First-principles data

Within PBEsol, Os (P63/mmc) (at 4.5 GPa) is found to have an intrinsic resistivity at 300 K of 6.6 μΩ·cm. When Os (hexagonal close packed, P63/mmc) at ambient pressure is measured, the resistivity is 9.5 μΩ cm (293 K). tetragonal GeLiO4P (I-4) was studied in PBEsol (remark: without LO-TO splitting), where its maximum zone-center phonon frequency (no LO-TO splitting) equals 959 cm-1.